Calculated properties

Calculations on Mg3Pb2HgS6 in P3m1 with optB86b-vdW (remark: doubtful: it includes the strain energy of another functional's geometry) yield a ΔHf of -0.92 eV/atom.
With r2SCAN meta-GGA, we obtain for F₃Li₃O₃W in No. 146 a ΔHf of -2.79 eV/atom.
Calculations on CaCu₂Ga₂Sc in No. 164 with HSE06 hybrid DFT yield a volume of 18.9 A^3/atom.
Calculations on Ba₂NbO₆Zr in No. 225 (6 GPa) with DFT (PBEsol) yield a λ of 0.174 and a mean free path le of conduction electrons at 300 K of 17.09 nm.
With r2SCAN meta-GGA, we obtain for Be2Zn3CdSe2Te4 in C2 (+2% uniaxial strain along [100]) a volume of 25.7 A^3/atom.
With DFT-LDA, we obtain for Ag₂PbTe₄Zn in No. 121 a min. optical phonon freq. at Γ (imag. as negative) of 33.30 1/cm.
Calculations on CdAlSbSe in R3m (on the lattice of CdAlSbS) with HSE06 hybrid DFT yield a calculated band-gap energy of 1.46 eV.
With LDA+SOC, we obtain for SrLaPdIn in F-43m a N(E) within ~0.2 eV of EF of 0.806 states/eV per atom and an average Fermi velocity of 3.683 10⁵ m/s.